Compound  Symmetry  Method  Result
triclinic C32H32N2O4S4  P-1, no. 2  r2SCAN+rVV10  conduction-band effective mass at 18° to the b direction 1.5 m_e; electron eff. mass (19° off the (100) normal) 4.3 m_e
K3LaY2Te6  C2/m  r2SCAN+rVV10  b-axis electron effective mass 0.48 m_e; me*[100] 0.48 m_e; electron effective mass perpendicular to the ab plane 0.72 m_e
trigonal CsLiNbF6  P312, no. 149  r²SCAN  in-plane electron effective mass m*ab 46 m_e
orthorhombic Rb4H3Cl  Cmmm, no. 65  r2SCAN+rVV10  me*[100] 0.50 m_e; electron effective mass along [001] 0.69 m_e; b-axis electron effective mass 1.8 m_e
ScInTeO6  P312  r²SCAN  in-plane electron effective mass m*ab 0.45 m_e; electron effective mass along [001] 0.46 m_e
monoclinic KZnInBr4  P2_1/m, no. 11  r2SCAN+rVV10  electron effective mass at 5° from [10−1] 0.53 m_e; b-axis electron effective mass 0.71 m_e; electron effective mass at 10° from [101] 1.4 m_e
rhombohedral Ba3(AsO4)2  R-3m, no. 166  r²SCAN  in-plane electron effective mass m*ab 0.47 m_e; electron effective mass along [001] 0.39 m_e
monoclinic Rb5OsO6  C2/m, no. 12  r²SCAN  effective mass of electrons in the [101] direction 1.4 m_e; b-axis electron effective mass 6.2 m_e; electron effective mass at 3° from [10−1] 9.0 m_e
orthorhombic Ba3VO6  Cmc2_1, no. 36  r²SCAN  electron effective mass along [001] 0.34 m_e; me*[100] 22 m_e; b-axis electron effective mass 24 m_e
orthorhombic K2Li3F5  Amm2, no. 38  r²SCAN  b-axis electron effective mass 0.70 m_e; me*[100] 0.72 m_e; electron effective mass along [001] 0.85 m_e
Cs4Hg3F10  I4/mmm  r²SCAN  in-plane electron effective mass m*ab 0.43 m_e; electron effective mass along [001] 1.2 m_e
monoclinic CaTiF6  C2/m, no. 12  r²SCAN  b-axis electron effective mass 8.5 m_e; me* at 16° from the ab-plane normal 8.9 m_e; effective mass of electrons at an angle of 16° to the crystallographic a axis 9.1 m_e
monoclinic RbNaY2Cl8  P2/m, no. 10  r2SCAN+rVV10  b-axis electron effective mass 0.67 m_e; effective mass of electrons at an angle of 9° to the crystallographic a axis 12 m_e
triclinic RbZn2MnCl8  P-1, no. 2  r2SCAN+U+rVV10  electron effective mass at 4° from [110] 1.4 m_e; electron effective mass at 25° from [1−11] 5.8 m_e; electron effective mass at 15° from [1−1−1] 18 m_e
trigonal K3MgPu2O9  P-3m1, no. 164  r²SCAN  in-plane electron effective mass m*ab 3.6 m_e; electron effective mass along [001] 28 m_e
SrCaZnP2  Cmc21  r²SCAN  electron effective mass along [001] 0.37 m_e; me*[100] 0.42 m_e; b-axis electron effective mass 5.8 m_e